Calculated properties

SOGGA predicts that AlInGa10P8As4 (space group Cm) (remark: doubtful: it includes the strain energy of another functional's geometry) has an energy of mixing from InGa5P4As2 and AlGa5P4As2 in the P3m1 structure of -1.749 meV/atom.